Crystal & Space group & System & Theory & Remark & Result \\
\hline
TaMnNi$_5$Rh & Pmmm, orthorhombic & -0.8% [010] uniaxial strain & MS1 & - & electronic density of states near the Fermi level (within about 0.2 eV) 0.593 states/eV per atom; spin polarization near the Fermi level -38.51 %; maximum local spin moment 3.790 μB; E$_{strain}$ 0.680 meV atom⁻¹; applied uniaxial stress (σ > 0 for tension) -2.357 GPa \\
HfIrFeB$_2$ & I$\bar{4}$m2, tetragonal & - & HISS & - & electronic density of states near the Fermi level (within about 0.2 eV) 0.259 states/eV per atom \\
GaBiSe$_2$Te & P3m1, trigonal & biaxially strained by +1.6% in the (0001) plane & r2SCAN & - & electronic density of states near the Fermi level (within about 0.2 eV) 0.051 states/eV per atom \\
Sb$_2$GaP$_3$ & Immm, orthorhombic & - & PBEsol & - & electronic density of states near the Fermi level (within about 0.2 eV) 0.405 states/eV per atom \\
RuNi$_4$Al$_5$ & P3m1, trigonal & under 2 GPa pressure & HSE06 & - & electronic density of states near the Fermi level (within about 0.2 eV) 0.396 states/eV per atom \\
In$_3$Al$_2$N$_4$Sb & R3m, rhombohedral & under 4.5 GPa pressure & HSE06 & - & electronic density of states near the Fermi level (within about 0.2 eV) 0.083 states/eV per atom \\
TiV$_3$In$_2$B$_2$ & P3m1, trigonal & at the lattice parameters of TiV$_3$In$_2$C$_2$ & PBEsol & - & electronic density of states near the Fermi level (within about 0.2 eV) 0.509 states/eV per atom \\
Co2Pt3Ni2 & I4mm & -1.2% uniaxial strain along [110] & HSE06 & doubtful: the cell isn't fully relaxed & electronic density of states near the Fermi level (within about 0.2 eV) 0.344 states/eV per atom; spin polarization near the Fermi level -28.78 %; maximum local spin moment 2.460 μB; E$_{strain}$ -26.39 meV atom⁻¹; applied uniaxial stress (σ > 0 for tension) 0.052 GPa \\
Sr$_2$Ca$_3$Pt$_2$ & C2/m, monoclinic & - & mBEEF & - & electronic density of states near the Fermi level (within about 0.2 eV) 0.423 states/eV per atom \\
NpOSe & P4/nmm, tetragonal & +0.8% [100] uniaxial strain & PBEsol+SOC & doubtful & electronic density of states near the Fermi level (within about 0.2 eV) 1.497 states/eV per atom \\
orthorhombic neptunium & - & - & PBEsol+SOC & - & electronic density of states near the Fermi level (within about 0.2 eV) 2.245 states/eV per atom \\
Au$_4$Zn$_4$Ge & I4/mmm, tetragonal & - & r2SCAN & - & electronic density of states near the Fermi level (within about 0.2 eV) 0.271 states/eV per atom; c$_{11}$ 122.2 GPa; c$_{12}$ 130.3 GPa; c$_{13}$ 104.0 GPa; c$_{33}$ 131.8 GPa; c$_{44}$ -0.72 GPa \\